Simulation summary

DFT-r2SCAN predicts that RaPdSi (P21/c) has a shear modulus of 20 GPa and a Young's modulus E of 53 GPa.
DFT-r2SCAN predicts that Al3Cu2Pd (P-3m1) has a shear modulus of 52 GPa and a Young's modulus E of 140 GPa.
r2SCAN+rVV10 gives AlZn2LaSi (Imm2) a shear modulus of 56 GPa and a Young's modulus E of 137 GPa.
DFT-r2SCAN predicts that Ba2MgTeO6 (R-3m) has a shear modulus of 62 GPa and a Young's modulus E of 156 GPa.
DFT-r2SCAN gives Sn3Fe2Mn (Cmmm) a shear modulus of 53 GPa and a Young's modulus E of 126 GPa.
DFT-PBEsol predicts that Pt2Ti4N3 (P-3m1) has a shear modulus of 120 GPa and a Young's modulus E of 310 GPa.
DFT-r2SCAN predicts that Sr4Ba3Ge13 (P2_1/m) has a shear modulus of 25 GPa and a Young's modulus E of 63 GPa.
DFT-r2SCAN predicts that SiPoO4 (I4_1/amd) has a shear modulus of 67 GPa and a Young's modulus E of 178 GPa.